Calculated properties

HSE06 run on Nb2CoSi2 (Immm) finished: min. optical phonon freq. at Γ (imag. as negative) = 122.4 cm⁻¹
PBEsol run on In1 N4 Sc3 (#47) finished: min. optical phonon freq. at Γ (imag. as negative) = 126.1 cm⁻¹